Computed values

Compound; Symmetry; Case; Theory; Result
Cs3F2Br; P-3m1; in the unit cell of Cs3F2Cl; DFT-r2SCAN; "mean distance to the nearest neighbour 3.092 Å; mean distance from the Br site to its 6 nearest neighbours 3.501 Å"
Rb2PbO3; Cmc2_1; in the unit cell of Cs2PbO3; DFT-PBEsol; "mean distance to the nearest neighbour 2.387 Å; mean distance from the Rb site to its 6 nearest neighbours 3.070 Å"
lithium fluorosulfonate (LiSO3F); C2/m; biaxially strained by +1.5% in the (001) plane, cell otherwise fixed; r²SCAN+D3(BJ); "mean distance to the nearest neighbour 1.541 Å; shortest distance from F to its first shell of neighbours 1.573 Å; longest distance from F to its first shell of neighbours 1.573 Å"
Au2SbTe; P-6m2; on the lattice of Cu2SbTe; DFT-r2SCAN; "mean distance to the nearest neighbour 2.681 Å; mean distance from the Au site to its 8 nearest neighbours 2.722 Å"
HfTiMnNi; P4mm; in the unit cell of HfTiMnRh; DFT-r2SCAN; "mean distance to the nearest neighbour 2.653 Å; mean distance from the Ni site to its 14 nearest neighbours 2.890 Å"
zinc germanate (Zn2GeO4); I-42m; in the unit cell of Zn2SiO4; DFT-r2SCAN; "mean distance to the nearest neighbour 1.800 Å; mean distance from the Ge site to its 4 nearest neighbours 1.744 Å"
Rb2SnBrI3; Immm; on the lattice of Cs2SnBrI3; DFT-r2SCAN; "mean distance to the nearest neighbour 3.281 Å; mean distance from the Rb site to its 9 nearest neighbours 4.109 Å"
Sn4SeTe3; Pmmm; in the unit cell of Pb4SeTe3; DFT-r2SCAN; "mean distance to the nearest neighbour 3.190 Å; mean distance from the Sn site to its 6 nearest neighbours 3.226 Å"
In3Al2N2As3; R3m; in the unit cell of In3Al2N2P3; DFT-r2SCAN; "mean distance to the nearest neighbour 2.212 Å; mean distance from the As site to its 4 nearest neighbours 2.426 Å"
Li2NaInCl6; R3; in the unit cell of Li2AgInCl6; DFT-r2SCAN; "mean distance to the nearest neighbour 2.517 Å; mean distance from the Na site to its 6 nearest neighbours 2.760 Å"
hcp magnesium; -; -3.6% strain along [11-20], no Poisson relaxation; DFT-r2SCAN; "mean distance to the nearest neighbour 3.077 Å; shortest distance from Mg to its first shell of neighbours 3.077 Å; longest distance from Mg to its first shell of neighbours 3.163 Å"
A15 Ta3Au; -; +1% strain along [001], no Poisson relaxation; DFT-r2SCAN; "mean distance to the nearest neighbour 2.686 Å; shortest distance from Au to its first shell of neighbours 2.914 Å; longest distance from Au to its first shell of neighbours 2.935 Å"